Computed values

niobium phosphide (NbP) in I4$_{1}$md, substrate-free layer, 0.66 nm thick, parallel to the (112) plane, 6 atomic planes, asymmetric terminations, Nb-terminated upper surface with an ordered array of 3.4 O adatoms per nm², 300 K, current parallel to [11-1]; PBEsol + non-self-consistent spin-orbit coupling on rescaled r2SCAN geometries (remark: not checked against measurements); ballistic conductance normalised to width: 2.13 G₀/nm; Sharvin conductance per unit cross section G$_{Sh}$/A: 0.253 ×10¹⁵ S/m²; ballistic conductance per area normalized to the bulk value: 7.17; conductivity relative to bulk at the same constant relaxation time: 4.42
zinc-blende AlP in F-43m, Cl on P's site, charge +2; PBEsol (partly with r2SCAN force constants) + T-matrix (remark: not checked against measurements; the defect's scattering is probably a little low; a charged defect's resonance can depend on the cell's size); lowest frequency of resonant phonon scattering, identified from phase shifts, sharp or broad: 2.8 THz
hydroxylated m-HfO$_{2}$(-111) with 2.3 terminal and 2.3 bridging OH groups per nm², band of the Al-O stretch of OH bonded to Al and Hf (mixed with the bend of OH bonded to Al and Hf; one mode per cell) at the reacting site after the step O-H* + AlMe3 → O-AlMe2* + CH4, 1.3 nm² per periodic cell; DFT-PBEsol (remark: the product may have lower forms); average length of the stretching bonds: 1.852 Å
intermetallic RhAl in Pm-3m, solute Au atoms, chemical potentials bounded by the elemental phases or spontaneous vacancy formation, competing compounds not considered; optB86b-vdW on r2SCAN geometries (remark: the same calculation in r2SCAN missed its lab check); Q (V_Al mechanism, equilibrium, Rh-rich, from the most stable site): 2.58 eV; Al-rich equilibrium activation enthalpy of diffusion via V_Al, with its most stable site as the zero of energy: 5.85 eV
the reaction IrCl(CO)3* → IrCl(CO)2* + CO* on Ir(111) precovered with 7.8 Si per nm², 1.03 nm² cell; r2SCAN+rVV10//rev-vdW-DF2 (remark: the same calculation in rev-vdW-DF2 missed its lab check on clean surfaces' barriers; a bond is so stretched that an adsorbate may be little more than its pieces; it may split as it lands; the barrier may be far too high, as the path may not begin at the reactant's lowest pose; only an estimate, as no saddle converged); E$_{a}$ from the adsorbed reactant: 0.65 eV
porous organosilicate glass (SiCOH) with two methyl groups to three Si (modelled as Si27C18O45H54), reaction Si-CH3 + H2S → Si-SH + CH4 of one molecule with one Si-CH3 bond, at one 1.84 Å bond picked as typical, with the attacked Si bonded to 3 O and 1 C, and the leaving C to 3 H and 1 Si at angles of 110°, 111° and 111° to the bond; PBE0-D3(BJ) on r2SCAN+rVV10 geometries (remark: not checked against measurements; the glass is a bond-switching model); pre-reaction complex (PRC) formation energy from the free gas molecule and the empty glass host: -0.40 eV
zinc-blende AlAs in F-43m, interstitial H, net spin 0 μB at charge +1 and 1 μB at charge 0; DFT-HSE06 (remark: one charge is never the lowest (negative U); one vibration describes it poorly; such barriers missed their lab check, and real ones can be far lower); classical hole capture barrier at charge 0 from the configuration coordinate diagram: 0.00 eV
gaseous BBr2(SH), name: dibromo(sulfanyl)borane; G0W0@ωB97X-D3(BJ)//ωB97X-D3(BJ) (remark: not checked against measurements); binding energy of occupied level 9, counted from the highest, with levels of like energy grouped: 23.5 eV; binding energy of occupied level 10, counted from the highest, with levels of like energy grouped: 24.3 eV; binding energy of occupied level 11, counted from the highest, with levels of like energy grouped: 25.5 eV
the reaction BH3* → BH2* + H* on Rh(211) precovered with 1.7 hfac per nm², 1.78 nm² cell, hfac: hexafluoroacetylacetonate; r2SCAN+rVV10//rev-vdW-DF2 (remark: the same calculation in rev-vdW-DF2 missed its lab check on clean surfaces' barriers; the layer has a lower arrangement that the search missed; the search may have missed a lower arrangement of the layer; the slab's lower magnetic state isn't used); E$_{a}$ from the adsorbed reactant: 0.27 eV; reverse activation energy relative to the separately adsorbed products: 0.68 eV
the aqueous cleavage of the Si-N bond of Si(OSiH3)2(NH2)-NHSiH3 (a cluster model of silicon oxynitride) by F⁻ with NH4⁺, 3 further explicit waters, etchant at 1 mol/L, its parts already together, associative path; LC-ωPBE-D3(BJ)/SMD//B3LYP-D4 (remark: this method missed its lab check; the change with temperature is unreliable; ωB97M-V's Si-N barriers are far below those from measured etch rates); log10 of the per-bond transition state theory rate in s⁻¹ at 80 °C with 1 M preformed etchant complex: 4.4
the gas-phase oxidative addition Pt(CH3)2(CO) + N2H4 → Pt(CH3)2(NH2)2(CO); PW6B95-D3(BJ)//ωB97X-D3(BJ) (remark: the same calculation in ωB97M-V missed its lab check on activation energies; spin-contaminated); ΔH‡ (298 K, singlet path, vs. separated reactants): 137.5 kJ/mol
the aqueous reaction HF + Zn(OH)(TeH)(H2O)2 → ZnF(OH)(H2O)2 + TeH2, undissociated molecules at 1 mol/L in pure water, no explicit solvent; LC-ωPBE-D3(BJ)/SMD//B3LYP-D4 (remark: checked against only a few measurements; the continuum hydrates HF too weakly); Gibbs free energy of reaction at 25 °C: 17.6 kJ/mol